Computed values

Within HSE06 ΔSCF on r2SCAN+rVV10 geometries, a surface Zn atom (bonded to 4 O; 1.3 Å below the adsorbate-free surface's top heavy atom) beside the adsorbed product of the step OH* + H2O2 → OOH* + H2O on hydroxylated wurtzite ZnO(0001), with 5.6 bridging OH per nm² (coverage 0.92 per nm²) (remark: the slab has an unscreened polarization field; the slab's own field lowers the top's lines by roughly 0.2 eV against the substrate's; the product may have lower forms) is found to have a Zn 2p3/2 core-level shift with respect to the substrate line of 0.78 eV.